DFT results

At the optB88-vdW level, tetragonal Ag1 Mg6 Sn1 (space group P4/mmm) (constrained to the Mg$_{6}$InSn lattice) shows a theoretical band gap of 0.0 eV.

According to DFT (r2SCAN), rhombohedral Ni3 Ru1 Y2 (space group R$\bar{3}$m) (remark: without LO-TO splitting) has a highest zone-center phonon of 254 cm-1.

At the EAM (force field) level, L12 PtCo$_{3}$ (remark: without LO-TO splitting) shows a highest zone-center phonon of 278 cm-1.

At the r²SCAN+D3(BJ) level, HfPt4Se9Te (space group P3m1) (+1.6% biaxial strain in the (0001) plane) shows a lattice constant a of 3.805 Å, a lattice constant c of 26.82 Å, a density of 8.870 g/cm³, a mean distance to the nearest neighbour of 2.570 Å, a shortest distance from Te to its first shell of neighbours of 2.871 Å and a longest distance from Te to its first shell of neighbours of 2.871 Å.

According to DFT-PBEsol, trigonal In1 O3 Si1 (space group P$\bar{3}$1m) has a formation energy of -2.0 eV/atom.

At the DFT (r2SCAN) level, rhombohedral Ge1 O1 Ti2 (space group R$\bar{3}$m) shows a density of states within about 0.2 eV of the Fermi level of 0.696 states/eV per atom, a mean Fermi velocity of 3.016 10⁵ m/s, a Drude plasma energy (mean over directions) of 4.175 eV, a Drude plasma energy (in the basal plane) of 4.694 eV, a resistivity times mean free path, ρλ (mean over directions) of 11.54 10⁻¹⁶ Ω m² and a resistivity times mean free path, ρλ (in the basal plane) of 9.403 10⁻¹⁶ Ω m².

At the OFR2 level, orthorhombic Si1 Ta1 (space group Pnma) (uniaxial strain ε = -1% along [001]) shows a density of states within about 0.2 eV of the Fermi level of 0.510 states/eV per atom, an energy relative to the unstrained cell of 1.747 meV/atom and a uniaxial stress, positive in tension of -3.644 GPa.

At the DFT-PBEsol level, hexagonal C2 Cd1 S1 Sc4 (space group P$\bar{6}$m2) (constrained to the MgSc$_{4}$C$_{2}$S lattice) shows a mean distance to the nearest neighbour of 2.460 Å and a mean distance from the Cd site to its 12 nearest neighbours of 3.386 Å.